Simulation summary

Within scalar-relativistic r2SCAN, an isolated system of one neutral palladium atom and one neutral rhenium atom (energetically lowest electronic state obtained) is found to have an energy separation of the two lowest-lying electronic configurations found at an internuclear distance of 0.4 Å of 0.29 eV, an energy separation of the two lowest-lying electronic configurations found at an internuclear distance of 0.45 Å of 0.66 eV, an energy separation of the two lowest-lying electronic configurations found at an internuclear distance of 0.5 Å of 0.61 eV, an energy separation of the two lowest-lying electronic configurations found at an internuclear distance of 0.6 Å of 0.39 eV, an energy separation of the two lowest-lying electronic configurations found at an internuclear distance of 0.7 Å of 0.13 eV and an energy separation of the two lowest-lying electronic configurations found at an internuclear distance of 0.8 Å of 0.16 eV.

an isolated system of one neutral nitrogen atom and one neutral rubidium atom (energetically lowest electronic state obtained) was studied in scalar-relativistic r2SCAN, where its energy separation of the two lowest-lying electronic configurations found at an internuclear distance of 0.15 Å equals 0.14 eV, its energy separation of the two lowest-lying electronic configurations found at an internuclear distance of 0.2 Å equals 0.65 eV, its energy separation of the two lowest-lying electronic configurations found at an internuclear distance of 0.3 Å equals 0.57 eV, its energy separation of the two lowest-lying electronic configurations found at an internuclear distance of 0.35 Å equals 0.10 eV, its energy separation of the two lowest-lying electronic configurations found at an internuclear distance of 0.5 Å equals 0.67 eV and its energy separation of the two lowest-lying electronic configurations found at an internuclear distance of 1.8 Å equals 0.19 eV.